| Compound | System | Theory | Remark | Thermodynamically stable charge state with EF at the valence band maximum of amorphous ZrO2 [e] | Stable charge state with the Fermi level at the conduction band minimum of a-ZrO2 [e] |
|---|---|---|---|---|---|
| vacant O site near the boundary between non-crystalline ZrO2 and non-crystalline SiO2 | 4.0 Å into the amorphous ZrO2 from interface 2, at a site bonded to 3 Zr | DFT (r2SCAN) | one site in one model; shallow levels aren't counted; a nearby site is lower; a lower state of another sort isn't counted; a charge that is stable in HSE06 wasn't tried in r2SCAN; a lower structure may be missing | 2 | 0.00 |